Within r2SCAN with spin–orbit coupling, RbTlC2O6 (space group C2/c, #15) is found to have a VB spin splitting of 0.00 meV, a valence-band spin-splitting strength α_v of 0.00 eV Å, a spin splitting of the conduction band of 0.00 meV and a conduction band spin splitting parameter α_c of 0.00 eV Å.
Within r2SCAN with spin–orbit coupling, KHSi2O5 (space group Pnma, #62) is found to have a VB spin splitting of 0.00 meV, a valence-band spin-splitting strength α_v of 0.00 eV Å, a spin splitting of the conduction band of 0.00 meV and a conduction band spin splitting parameter α_c of 0.00 eV Å.
Within r2SCAN with spin–orbit coupling, Sc11Sb3O24 (space group P1, #1) is found to have a VB spin splitting of 0.00 meV and a spin splitting of the conduction band of 0.00 meV.
Within r2SCAN with spin–orbit coupling, Y3Ag3Bi4 (space group I-43d) is found to have a VB spin splitting of 2 meV and a spin splitting of the conduction band of 12 meV.